Simulation summary

formula	system	functional	remark	result
gaseous [Cu(iPr-amd)]2	name: (N,N'-diisopropylacetamidinato)copper dimer	binary-encounter-Bethe (BEB) theory on Hartree-Fock orbitals with an ωB97M-V threshold	not checked against measurements; its ionization threshold is unsure; Hartree-Fock's electronic state may differ from DFT's	total ionisation cross section σ_ion for 50 eV electrons 47.6 Å²; total ionisation cross section σ_ion for 70 eV electrons 52.1 Å²; total ionisation cross section σ_ion for 100 eV electrons 52.3 Å²; total ionisation cross section σ_ion for 200 eV electrons 43.8 Å²; total ionisation cross section σ_ion for 500 eV electrons 27.2 Å²; total ionisation cross section σ_ion for 1000 eV electrons 16.9 Å²
gaseous RuOBr4	name: tetrabromooxoruthenium	B2GP-PLYP-D3(BJ)//ωB97X-D3(BJ)	not checked against measurements	vertical IE 9.41 eV; adiabatic ionization energy (rearranged cation) 9.79 eV; vertical electron affinity (VEA) 3.27 eV; adiabatic electron affinity (EA_a) 3.99 eV; anion VDE 4.11 eV
reaction IrO2F(g) + e⁻ → IrOF⁺(g) + O⁻(g) + e⁻	-	ωB97M-V//ωB97X-D3(BJ)	not checked against measurements; unsure, as CCSD(T) disagrees	thermochemical onset at 0 K 13.14 eV
gaseous MoOF4	-	PBE0-D3(BJ)	-	μ_D 0.14 D; orbital energy of the HOMO, ε_HOMO -11.95 eV; calculated HOMO–LUMO energy gap 6.98 eV; zero-point correction 34.2 kJ/mol; standard absolute entropy, 298 K 335 J/(mol K)